{"compound": "hexagonal CsVCl3(11-20) surface", "space_group": "P6_3/mmc", "system": "7.2 Å film", "method": "PBEsol", "remark": "not the ground state", "magnetization M [Bohr magnetons per atom]": 0.5}
{"compound": "S1 Se2 Sr3", "space_group": "Immm", "method": "v2-sregTM", "hole eff. mass (directional harmonic avg.) [mₑ]": 0.498}
{"compound": "Ra1 S2(010) surface", "space_group": "C2/c", "system": "4.8 Å film", "method": "r2SCAN", "electron affinity [eV]": 2.9}
{"compound": "Ta3In2Se6", "space_group": "R32", "method": "LDA", "computed electronic band gap [eV]": 0.0}
{"compound": "Ge2 S1 Se3 Y6", "space_group": "P-1", "system": "neutral Se vacancy (site 2 of 2), 36-atom cell", "method": "vdW-DF-C09", "density of states within about 0.4 eV of the Fermi energy [states/eV per atom]": 0.326}
{"compound": "Ni1 Pt6 W1", "space_group": "P4/mmm", "system": "neutral Pt vacancy (next to 8 Pt and 4 W), 32-atom cell, from the pure elements", "method": "SevenNet-0 (machine-learned potential)", "formation energy E_f [eV]": 0.9}
{"compound": "Cu3AgMo2Te8", "space_group": "F222", "method": "LDA", "remark": "doubtful: it includes the strain energy of another functional's geometry", "enthalpy of formation [eV per atom]": 0.1}
{"compound": "Mo3Ru5", "space_group": "P-6m2", "method": "PET-MAD-S 1.6 (machine-learned potential)", "elastic constant C44 [GPa]": 52.94, "ν (Hill average)": 0.398, "longitudinal sound speed in the polycrystalline material [km s⁻¹]": 5.037, "polycrystalline transverse sound velocity [km s⁻¹]": 2.075, "Debye temperature from elastic constants [K]": 287.9}
{"compound": "VSn4S3Se7", "space_group": "P3m1", "method": "HISS", "highest spin magnetic moment among all atomic sites [μB]": 1.999}
{"compound": "Cu1 La2 Mg4 Pt1(010) surface", "space_group": "Amm2", "system": "10.8 Å film", "method": "HSE06", "density of states within about 0.2 eV of the Fermi energy [states/eV per atom]": 0.532}
{"compound": "Ir2 Pd1 Y4", "space_group": "R-3m", "system": "Zr replacing Y (7-fold site), 1 in 16", "method": "TM", "density of states within about 0.4 eV of the Fermi energy [states/eV per atom]": 0.551}
{"compound": "Rh1 Ta2 Ti8", "space_group": "P-1", "system": "Mn replacing Ti (next to 1 Rh, 1 Ta and 9 Ti), 1 in 24", "method": "r2SCAN+rVV10", "density of states within about 0.4 eV of the Fermi energy [states/eV per atom]": 1.172}